First-principles data

compound  symmetry  system  theory  result
monoclinic Al2GaInO6  Cm, No. 8  neutral V_O (next to 1 Al and 2 Ga), 30-atom cell, from the pure elements  DFT-PBEsol  energy of formation 4.32 eV
Fe$_2$PtPd  I4/mmm, tetragonal  -  r²SCAN+rVV10  magnetic moment per atom 1.75 Bohr magnetons per atom